Within one-shot HSE06 on r²SCAN+rVV10 orbitals and geometries, a freestanding anatase (I41/amd) TiO<sub>2</sub> (100) slab with 8 cation layers (relaxed in-plane lattice parameters, as-cut surface areas, clean surfaces) (remark: not checked against measurements; these methods wrongly put other TiO2 phases below rutile) is found to have a formation energy from the bulk rutile polymorph (P42/mnm) of 96.6 meV per cation and an energy of the parent bulk crystal relative to bulk rutile (P42/mnm) of -90.5 meV per cation.